Task: estimate the MACE-MPA-0 (machine-learned potential) result for CdMn2TiO6 (R3) (remark: without LO-TO splitting).
Answer: highest-frequency Γ mode without LO–TO splitting 606 cm-1

Q: What does HSE06 give for ZnPd5As (P4/mmm) (on the lattice of MgPd5As) (remark: without LO-TO splitting)?
A: The highest-frequency Γ mode without LO–TO splitting is 231 cm-1.

Q: What does LDA give for O (P4_2/mnm) (external pressure of 3 GPa) (remark: without LO-TO splitting)?
A: The highest-frequency Γ mode without LO–TO splitting is 1605 cm-1.

Task: estimate the PBEsol result for IrPt (Pmma) (using the CoPt cell parameters) (remark: without LO-TO splitting).
Answer: highest-frequency Γ mode without LO–TO splitting 272 cm-1

Task: estimate the PET-OMat-S (machine-learned potential) result for Fe5Ge (P-3m1) (remark: without LO-TO splitting).
Answer: highest-frequency Γ mode without LO–TO splitting 280 cm-1

Q: What does r2SCAN give for In2Te (R-3m) (external pressure of 2 GPa) (remark: without LO-TO splitting)?
A: The highest-frequency Γ mode without LO–TO splitting is 133 cm-1.

Task: estimate the PET-MAD-S 1.6 (machine-learned potential) result for CuSn4 (Ccce) (uniaxially strained by +2% along [010], zero transverse strain) (remark: doubtful; without LO-TO splitting).
Answer: highest-frequency Γ mode without LO–TO splitting 154 cm-1

Q: What does r2SCAN give for Hg2InAlI4 (P1) (+0.75% biaxial strain in the (001) plane) (remark: without LO-TO splitting)?
A: The highest-frequency Γ mode without LO–TO splitting is 335 cm-1.

Task: estimate the r2SCAN result for Au2GeTe3 (Imm2) (remark: without LO-TO splitting).
Answer: highest-frequency Γ mode without LO–TO splitting 207 cm-1

Q: What does LDA give for laitakarite (Bi4Se2S) (external pressure of 4.5 GPa) (remark: without LO-TO splitting)?
A: The highest-frequency Γ mode without LO–TO splitting is 227 cm-1.

Q: What does HISS give for Mg2ZnCd3Se3Te3 (Cm) (remark: without LO-TO splitting)?
A: The highest-frequency Γ mode without LO–TO splitting is 247 cm-1.

Task: estimate the PBEsol result for Mo3Cr (Immm) (+2% biaxial (001) strain at constant perpendicular cell length) (remark: without LO-TO splitting).
Answer: highest-frequency Γ mode without LO–TO splitting 266 cm-1

Task: estimate the rVV10 result for C2H6Zn (P21/c) (remark: without LO-TO splitting).
Answer: highest-frequency Γ mode without LO–TO splitting 3026 cm-1

Task: estimate the PET-MAD-S 1.6 (machine-learned potential) result for Mg2AsCl (P4/mmm) (remark: without LO-TO splitting).
Answer: highest-frequency Γ mode without LO–TO splitting 313 cm-1

Task: estimate the r2SCAN result for MnFe2Co3 (P4/mmm) (+2.4% biaxial strain in the (110) plane, other dimensions held) (remark: without LO-TO splitting).
Answer: highest-frequency Γ mode without LO–TO splitting 300 cm-1

Task: estimate the r²SCAN+D3(BJ) result for laitakarite (Bi4Se3) (R-3m) ((0001) biaxial strain, ε = +3%) (remark: without LO-TO splitting).
Answer: highest-frequency Γ mode without LO–TO splitting 156 cm-1